- silicon (Si) (No. 227), ordered alloy formed by replacing 1 out of every 16 Si atoms with B, neutral Si15B cell of symmetry F-43m: r2SCAN (remark: good to about 1 Å³) volume change per B atom (from the pure host) -17.4 Å³